DFT results

* RhPt5 (space group P4/mmm), (110) surface, 7.8 Å film: r2SCAN calculated band gap 0.00 eV
* intermetallic LuScNi2Ga4 (space group Amm2): HSE06 calculated band gap 0.00 eV
* Sc2ZrN3 (space group Immm), (001) surface, 19.1 Å film: HSE06 calculated band gap 0.00 eV
* Fr2NaFeCl6 (space group Fm-3m), (110) surface, 11.0 Å film: optPBE-vdW calculated band gap 0.15 eV